Calculated properties

At the rVV10 level, C₄H₅BrAtN₃ (P1̄) (remark: doubtful) shows a hole conductivity effective mass (directional harmonic mean) of 3.622 m0.

According to r²SCAN+D3(BJ), C₁₈H₁₀Cl₂O₂S₂ (P1̄) (at p = 1 GPa) (remark: doubtful) has a hole conductivity effective mass (directional harmonic mean) of 4.328 m0.

According to PBEsol, Cs₂BaPb₂Te₄ (C2/m) has a hole conductivity effective mass (directional harmonic mean) of 0.995 m0.

According to r²SCAN+rVV10, HfSSe (P6₃mc) has a hole conductivity effective mass (directional harmonic mean) of 0.336 m0, an isotropic shear modulus μ (Hill approximation) of 23.00 GPa, a Young's modulus (Voigt–Reuss–Hill average) of 57.06 GPa, a stiffness matrix element C11 of 138.7 GPa and a stiffness matrix element C12 of 28.37 GPa.